Simulation summary

With PBE, we obtain for CaCu3Pt4O12 (No. 204) a density of 9.14 g/cc, an energy above the convex hull of competing phases of 72 meV/atom and a cohesive energy of 4.33 eV/atom.

Calculations on cubic ZnZrF6 with PBE yield a density of 3.32 g/cc, an energy above the convex hull of competing phases of -41 meV/atom and a cohesive energy of 5.00 eV/atom.

Calculations on Fe3GaN4 (I-42m) with r2SCAN yield a density of 5.43 g/cc and a cohesive energy of 4.71 eV/atom.

Calculations on KCo2Te2 (No. 139) with PBE yield a density of 5.68 g/cc, an energy above the convex hull of competing phases of 129 meV/atom, a cohesive energy of 3.42 eV/atom and a total density of states (TDOS) at E_F of 0.75 per eV per atom.

With r2SCAN+rVV10, we obtain for GeAsF7 (No. 160) a density of 3.14 g/cc, an energy above the convex hull of competing phases of 41 meV/atom and a cohesive energy of 3.86 eV/atom.

Calculations on Mn2GeO4 (Fddd) with r2SCAN+U yield a density of 4.88 g/cc and an energy above the convex hull of competing phases of 18 meV/atom. As measured, Mn2GeO4 (δ, Sr2PbO4 type, Pbam) has a density of 5.676 g/cm³ (X-ray density, quenched from high pressure, X-ray diffraction).

Calculations on Mo3Re3Si2 (No. 155) with r2SCAN yield a density of 13.07 g/cc, an energy above the convex hull of competing phases of 147 meV/atom, a cohesive energy of 6.22 eV/atom and a total density of states (TDOS) at E_F of 0.54 per eV per atom.

Calculations on Th2IrGa3 (Pmma) (no spin) with PBE yield a density of 10.92 g/cc, a cohesive energy of 5.30 eV/atom and a total density of states (TDOS) at E_F of 0.74 per eV per atom.

With r2SCAN, we obtain for Li4BeN2 (R-3m) a density of 1.66 g/cc, an energy above the convex hull of competing phases of -14 meV/atom and a cohesive energy of 3.51 eV/atom.

Calculations on RbNaIrO4 (Cm) with r2SCAN yield a density of 4.99 g/cc, an energy above the convex hull of competing phases of 167 meV/atom and a cohesive energy of 4.03 eV/atom.

With r2SCAN, we obtain for LiNi2Ga4 (No. 123) a density of 7.09 g/cc, an energy above the convex hull of competing phases of 34 meV/atom, a cohesive energy of 3.55 eV/atom and a total density of states (TDOS) at E_F of 0.32 per eV per atom.

With r2SCAN, we obtain for Ca2Tb3Si3 (P63/mcm) a density of 5.21 g/cc, an energy above the convex hull of competing phases of 33 meV/atom and a total density of states (TDOS) at E_F of 0.13 per eV per atom.